GaBN$_2$ (#189) | LDA | computed band gap: 2.14 eV
ordered In$_{0.6}$Sc$_{0.4}$N (#166) | PBEsol | computed band gap: 1.36 eV